DFT results

- amorphous SiBCN (hydrogen content 8 at.%, cell composition Si$_{28}$B$_{24}$N$_{54}$C$_8$H$_{10}$), one CH4 molecule, at the bottleneck of one cell, ring of 8 Si, 3 B and 11 N atoms, centered 1.61 Å from the nearest atom of the unperturbed glass, shortest contact H–H 1.89 Å: transition-state theory on r2SCAN+rVV10 (remark: not checked against measurements; the glass is a bond-switching model; may hold only below about 10^5 Pa; for the intact gas, which may also react with the glass; uncertain by an order of magnitude or more; a real film may be far more permeable) decimal logarithm of the permeability P (mol m⁻¹ s⁻¹ Pa⁻¹) of that simulation cell in the dilute-gas limit at 25 °C -50.8
- HfCp(NMe2)3 adsorbed on bare RuO2(110), molecular adsorption, coverage 0.85 nm⁻²: r2SCAN+rVV10 (remark: the slab's magnetism is unchecked; the slab's magnetism is probably much exaggerated; at best metastable, as a reacted form is lower in r2SCAN+rVV10) adsorbate charge state from Bader charge analysis (net charge, electron gain negative) 1.14 e, adsorbate-induced work-function shift, Δφ -1.68 eV, adsorbate spin magnetic moment from Hirshfeld partitioning (absolute value) 0.94 μ_B
- the gas-phase reaction YH3 + H2O → YH2(OH) + H2: r2SCAN-D4//PBE0-D3(BJ) (remark: not checked against measurements) molar enthalpy of reaction, Δ_rH_m, at 298 K -194.0 kJ/mol
- Si$_{0.5}$Ge$_{0.5}$(100)-(2×1), initially with one H on each dimer atom, in which 4.9 H per nm² have been swapped for F, removal of one surface atom as GeF4(g), simulation cell with a 1.23 nm² cross-section parallel to the surface: r2SCAN+rVV10 (remark: not checked against measurements; a rebuilt layer, which a real surface needn't reach; an upper bound; one random arrangement of the alloy) removal energy at the easiest site found, with any ligands taken from the surface 6.19 eV
- Si$_2$N$_2$O-covered Si(001), model's 4 N atoms bonded to two Si and one H in the amorphous Si2N2O in a stack: PBEsol on HSE06 geometries (remark: atoms' shifts narrowly missed their lab check; one small model of the interface) average initial-state binding-energy shift ΔE$_B$ of the N 1s level from its mean in the interior of the amorphous Si$_2$N$_2$O -0.02 eV, lowest initial-state contribution to the nitrogen 1s chemical shift from the mean peak position inside the amorphous Si$_2$N$_2$O -0.17 eV, maximum N 1s binding-energy shift in the initial-state approximation, referenced to the mean in the amorphous Si$_2$N$_2$O interior 0.26 eV
- (111)-oriented rock-salt MgO/CaO superlattice, 1/1 cation-layer stacking, stress-free, R-3m symmetry, a$_{pc}$ ≤ b$_{pc}$ ≤ c$_{pc}$: r2SCAN+rVV10 (remark: not checked against measurements) cell parameter a 4.494 Å, length of lattice vector b 4.494 Å, c-axis lattice constant 4.494 Å, V/Z 22.69 Å3, maximum deviation of the cell angles from 90° 0.2 °
- baddeleyite-type hafnium oxide, Hf$_\text{i}$, M$_{tot}$ = 0 μ_B at q = 0, M$_{tot}$ = 1 μ_B at q = -1: DD-r2SCAN (remark: a lower electronic state was found; the host also self-traps holes; such values missed their lab check) emission linewidth at 0 K for hole capture by the -1 charge state 0.39 eV
- bond-scission step SiHN(C(CH$_3$)(NCH(CH$_3$)$_2$))(CH(CH$_3$)$_2$)(ad) → H(ad) + SiN(C(CH$_3$)(NCH(CH$_3$)$_2$))(CH(CH$_3$)$_2$)(ad) on the Si-terminated (111) facet of NiSi$_2$: optB88-vdW//rev-vdW-DF2 (remark: the same calculation in rev-vdW-DF2 missed its lab check) forward activation barrier from the adsorbed reactant 0.48 eV
- gaseous Mn(CO)4, name: tetracarbonylmanganese: binary-encounter-Bethe (BEB) theory on Hartree-Fock orbitals with an ωB97M-V threshold (remark: not checked against measurements; its ionization threshold is unsure; Hartree-Fock's electronic state may differ from DFT's; a ground state's spin is unsure) total electron-impact ionization cross section at 50 eV 11.1 Å², total electron-impact ionization cross section at 70 eV 12.6 Å², total electron-impact ionization cross section at 100 eV 13.0 Å², total electron-impact ionization cross section at 200 eV 11.5 Å², total electron-impact ionization cross section at 500 eV 7.33 Å², total electron-impact ionization cross section at 1000 eV 4.62 Å²
- isolated Ne⁰–Bi⁰ atom pair, lowest-lying state found, measured from the free-atom dissociation limit: scalar-relativistic PBE0 (remark: not checked against measurements; lacks spin-orbit coupling, which matters here) interatomic potential at 1.5 Å 13.30 eV, interatomic potential at 1.6 Å 9.162 eV, interatomic potential at 1.8 Å 4.733 eV, interatomic potential at 2 Å 2.824 eV, interatomic potential at 2.2 Å 1.535 eV, interatomic potential at 2.4 Å 0.835 eV
- an adlayer of NH2 on Ni(111), 0.85 nm² cell: optB88-vdW//rev-vdW-DF2 (remark: not checked against measurements) average formation energy per adsorbate at a coverage of 1.2 nm⁻², relative to gas-phase NH$_3$ and H$_2$ -0.43 eV, average formation energy per adsorbate at a coverage of 2.4 nm⁻², relative to gas-phase NH$_3$ and H$_2$ -0.41 eV, average formation energy per adsorbate at a coverage of 3.5 nm⁻², relative to gas-phase NH$_3$ and H$_2$ -0.38 eV, average formation energy per adsorbate at a coverage of 4.7 nm⁻², relative to gas-phase NH$_3$ and H$_2$ -0.35 eV, average formation energy per adsorbate at a coverage of 7.1 nm⁻², relative to gas-phase NH$_3$ and H$_2$ -0.29 eV, average formation energy per adsorbate at a coverage of 8.3 nm⁻², relative to gas-phase NH$_3$ and H$_2$ -0.27 eV
- tantalum (Ta) (space group Im-3m, no. 229), suspended (100)-oriented film, 1.82 nm in thickness,, d = 11 ML, current parallel to [011], T = 300 K: PBEsol on rescaled r2SCAN geometries (remark: not checked against measurements) Sharvin conductance per width G$_{Sh}$/W at a Fermi-level offset of -0.2 eV 32.1 G₀/nm, Sharvin conductance per width G$_{Sh}$/W at a Fermi-level offset of -0.1 eV 31.9 G₀/nm, Sharvin conductance per width G$_{Sh}$/W at a Fermi-level offset of +0.1 eV 23.4 G₀/nm, Sharvin conductance per width G$_{Sh}$/W at a Fermi-level offset of +0.2 eV 22.1 G₀/nm
- single hydrogen atom at an oxygen vacancy site in amorphous In-Ga-Zn oxide, cation ratio In:Ga:Zn = 5:1:3: DFT-HSE06 (remark: a learned potential made the glass; not checked against measurements; the RPA puts such levels lower in energy; leaves out sites that trap nothing; some of its traps are shallow in r2SCAN, and may ionise in a larger cell) σ of ε(+1/-1) over sites 0.25 eV, site-to-site standard deviation of the +1/-1 thermodynamic transition level, allowing any energy-lowering hop in each charge state 0.28 eV
- Si3H8 adsorbed on Sc/Si-terminated ScSi(010) (axes c < a < b): r2SCAN+rVV10//rev-vdW-DF2 (remark: the same calculation in rev-vdW-DF2 missed its lab check; some starts fell apart, so it may be short-lived) chemisorption or physisorption energy (negative if bound) -2.36 eV, formation energy referenced to gas-phase SiH$_4$ and H$_2$ -2.18 eV
- lithium niobate (LiNbO$_3$) (space group R3c, no. 161), LiNbO$_3$-type, uniaxial tension along [10-11], other stress components relaxed: DFT-r2SCAN (remark: the structure may change to another form before the highest stress; past the first instability in r2SCAN) volume change at 22.5% tensile strain 18.6 %
- surface dissociation step Ir(CH$_2$CHCH$_2$)$_2$* + * → Ir(CH$_2$CHCH$_2$)(CH$_2$CHCH)* + H* on Al/Ir-terminated IrAl(110): rev-vdW-DF2 d(C–H) at the transition state for the bond being cleaved 1.41 Å, magnitude of the imaginary vibrational wavenumber at the saddle point, slab kept rigid 445 cm⁻¹, net adsorbate charge at the transition state from Bader analysis -1.02 e, zero-point energy correction to the forward activation energy -0.09 eV
- Ru(0001), with a quarter layer of O in hcp hollows (2×2), C atom (bonded to 3 F and C) of intact adsorbed CF3COOH, coverage 0.99 per nm²: PBEsol ΔSCF on r2SCAN+rVV10 geometries (remark: its lab check passed, but had no case like this) binding energy E$_b$ of the carbon 1s level with respect to the Fermi energy after calibration to one experimental line 291.87 eV
- bare Cu(111) surface, reaction RuCpEt(CO)2 → Ru(C5H5)(CO)2* + Et* (RuCpEt(CO)2 = dicarbonyl(cyclopentadienyl)(ethyl)ruthenium), cell footprint 0.88 nm²: optB88-vdW//r2SCAN+rVV10 (remark: not checked against measurements) reaction energy to the adsorbed products, relative to the separated reactants -1.15 eV
- pristine Co(0001), Al atom (in AlCl; bonded to Cl, and to 3 Co of the surface) of reacted AlCl3 (split into AlCl (on Co) and 2 × Cl (on Co)), surface coverage 1.19 nm⁻²: r2SCAN ΔSCF on r2SCAN+rVV10 geometries (remark: not checked against measurements; other products may be lower) E$_B$(Al 2p3/2) + Φ(adsorbate-free surface) − E$_B$(Al 2p3/2 of Al bonded to 3 Cl in gas-phase AlCl$_3$) -4.56 eV, initial-state Al 2p3/2 CLS vs Al bonded to 3 Cl in AlCl$_3$(g), after adding Φ of the adsorbate-free surface -1.07 eV, relaxation contribution to the Al 2p3/2 chemical shift relative to Al bonded to 3 Cl in the free AlCl$_3$ molecule, after addition of the adsorbate-free substrate's work function -3.49 eV
- anatase TiO$_2$:Ba,Ta (1 Ba and 2 Ta at Ti sites, 16-formula-unit cell), most stable of the configurations tested, unstressed P1 structure, axes as in ideal anatase with a ≤ b, single-domain constant-strain values at 0 K: DFT (LDA) (remark: the same calculation in r2SCAN+rVV10 missed its lab check; the cell is polar, so this may be a frozen ferroelectric's response) average static dielectric constant 32.9, static relative permittivity along the a axis 35.9, b-axis static k value 41.4, c-axis static κ 21.5
- non-crystalline In-Ga oxide of metal composition In:Ga = 3:1, O atom (bonded to 1 In and 2 Ga; 2.74 Å from the defect) at an O vacancy holding one H (charge -1; as H on metal; the missing O was bonded to 1 In and 2 Ga; nearest metals Ga at 1.8 Å, In at 2.0 Å, Ga at 2.7 Å, Ga at 3.0 Å and Ga at 3.5 Å): HSE06 on r2SCAN geometries (remark: such values missed their lab check; a learned potential made the glass; it may ionize in a larger cell; metals trap two of the electrons, and in HSE06 such forms are almost never as stable as charge +1) ¹⁷O NMR quadrupolar coupling parameter C_Q 6.09 MHz
- gas-phase dissociative ionization e⁻ + GaMe2(CH2Ph) → GaMe(CH2Ph) + CH3⁺ + 2 e⁻: ωB97M-V//ωB97X-D3(BJ) (remark: not checked against measurements) thermochemical reaction threshold ΔE(0 K) 12.93 eV
- 3C-SiC (space group F-43m), W on C's site, charge +2, W relaxed off the site: DFT-HSE06 (remark: from a small supercell, whose images affect the defect strongly) W–Si distance for the 3 nearest Si atoms among the neighbors of W and of its initial site 2.26 Å, W–Si stretching force constant for the 3 nearest Si atoms among the neighbors of W and of its initial site 20.1 eV/Å², W–C distance for the 3 nearest C atoms among the neighbors of W and of its initial site 2.34 Å, W–C stretching force constant for the 3 nearest C atoms among the neighbors of W and of its initial site 5.6 eV/Å², 4th shortest W···Si contact distance among Si atoms adjacent to W or to its initial position 2.68 Å, W–Si bond-stretching force constant (4th closest Si atom among the neighbours of W and of its original site) 4.6 eV/Å²
- hydrogenated amorphous silicon carbonitride (SiCN:H) with 39% H (modelled as Si36N22C28H54), reaction Si-CH3 + NH3 → Si-NH2 + CH4 of one molecule with one Si-CH3 bond, at one 1.86 Å bond picked for a low transition state, with the attacked Si bonded to 2 N and 2 C, and the leaving C to 3 H and 1 Si at angles of 110°, 111° and 112° to the bond: r2SCAN+rVV10 (remark: this method missed its lab check on reaction energies; the glass is a bond-switching model) reaction energy (relative to the gas-phase molecule and pristine glass, by-product in the gas phase, negative if exothermic) -0.70 eV